Calculated properties

| formula | case | theory | remark | ΔBE(Hf 4f) vs. the interior mean of defect-free amorphous HfO$_{2}$ [eV] |
|---|---|---|---|---|
| amorphous HfO$_{2}$ film on amorphous SiO$_{2}$ | Hf atom (bonded to 8 O at 2.10 to 2.42 Å; 4.6 Å from the defect's centre; 2.0 Å into the amorphous HfO2 from the interface) at interstitial O (charge +2; 5.4 Å into the amorphous HfO2 from the interface) in a stack | r2SCAN ΔSCF on HSE06 geometries | atoms' shifts narrowly missed their lab check; one small model of the interface; includes a wider rearrangement of the stack; the frozen core made Hf's shifts 21% too large in test molecules | 0.45 |
| amorphous HfO$_{2}$ film on amorphous Al$_{2}$O$_{3}$ | Hf atom (bonded to 6 O at 2.05 to 2.27 Å and 1 F at 2.12 Å; bonded to the added F; 1.5 Å into the amorphous HfO2 from the interface) at an O vacancy with added F (charge +1; 0.1 Å into the amorphous Al2O3 from the interface) in a stack | HSE06 ΔSCF | atoms' shifts narrowly missed their lab check; one small model of the interface; includes a wider rearrangement of the stack; atoms move off their sites; the frozen core made Hf's shifts 21% too large in test molecules | 0.53 |